Simulation summary

BaMgGe (P213), (110) surface, 15.3 Å film by mBEEF => ionization potential 2.62 eV
(100)-oriented ordered Mg0.5Hg0.25Zn0.25S surface (I-42m), slab thickness = 14.2 Å by PBEsol => computed band gap 1.70 eV
Ag5F3Br2 (C2/m), (100) surface, 5.1 Å film by r2SCAN => electron affinity 4.74 eV
face-centered cubic Ru, Ni substitutional (Ni_Ru), 1 in every 27 substituted by r2SCAN+rVV10 => substitution energy 0.21 eV
(010)-oriented Cu3O2F2 surface (P2_1/c), slab thickness = 12.0 Å by HSE06 => computed band gap 3.00 eV
two-layer pseudowollastonite (CaSiO3), Au-on-Si substitution (Au_Si) (site 2 of 2), 1 in every 6 substituted by r2SCAN => net spin moment of the cell 1 μB, largest spin moment on one atom 0.344 μB
Cu4HfMg (F-43m), Co-on-Cu substitution (Co_Cu), 1 in every 16 substituted by SevenNet-l3i5 (machine-learned potential) => substitution energy -0.22 eV
Ag3AsS4 (Pmn2_1), Zn-on-As substitution (Zn_As), 1 in every 4 substituted by r2SCAN => substitution energy 0.87 eV
(100)-oriented Fe5Cr4 surface (I4/mmm), slab thickness = 8.3 Å by r2SCAN (remark: doubtful: the cells may be in different spin or electronic states, so their differences needn't come from the stated change) => surface energy 2.00 J/m²
ScBaNaSi2O7 (P2_1/m) by r2SCAN+rVV10 => computed widest gap near the Fermi level 5.292 eV, computed gap between filled and empty levels 5.292 eV
(11-20)-oriented AlRbSbH surface (R3m), slab thickness = 13.1 Å by LDA (remark: doubtful: it includes the strain energy of another functional's geometry) => surface energy 0.43 J/m²
Pd7Ge (Fm-3m), Sn substituting for Ge, 1 in 4 by PBEsol => substitution energy -0.53 eV
(100)-oriented ordered CdS0.25Se0.5Te0.25 surface (I-42m), slab thickness = 6.1 Å by HSE06 => electron affinity 3.48 eV
RbCrCl3 (C2/c), neutral H interstitial, 40-atom cell, from the pure elements by HSE06 (remark: not the ground state; doubtful: it includes the strain energy of another functional's geometry) => formation energy 1.20 eV
Co8Fe4SiGe3 (Pm-3m) by PBEsol => formation energy -0.18 eV per atom
(110)-oriented Al2Pd surface (Fm-3m), slab thickness = 10.4 Å by HSE06 => density of states within about 0.2 eV of the Fermi level 0.368 states/eV per atom
AlLuB2O6 (R-3), Zn-on-Al substitution (Zn_Al), 1 in every 4 substituted by HSE06 => substitution energy 7.14 eV
Pt4Ni3Co (P1) by SevenNet-l3i5 (machine-learned potential) => volume 13.4 Å³ per atom
hexagonal Mg3BN3 by HSE06 => computed widest gap near the Fermi level 2.474 eV, computed gap between filled and empty levels 2.474 eV
Li10N3Br (P-6m2), neutral Xe interstitial, 28-atom cell, from the pure elements by SevenNet-l3i5 (machine-learned potential) => formation energy 2.86 eV
Ni3Al (Pmmn), (001) surface, 8.6 Å film by LDA => work function 4.94 eV
AlCr6P (Pm-3), Cu-on-Cr substitution (Cu_Cr), 1 in every 24 substituted by r2SCAN => density of states within about 0.4 eV of the Fermi level 0.710 states/eV per atom
Hf2TiGeO8 (P2/m), neutral O vacancy (next to 1 Hf and 2 Ti), 24-atom cell, from the pure elements by SevenNet-0 (machine-learned potential) => formation energy 5.27 eV
GaIr3Y2Si4 (P-4m2), neutral Si vacancy defect (Vac_Si) (site 3 of 3), periodic cell with 30 atoms by r2SCAN (remark: doubtful: the average over energy may be far from the value at the Fermi level itself, and can even change the other way) => density of states within about 0.4 eV of the Fermi level 0.462 states/eV per atom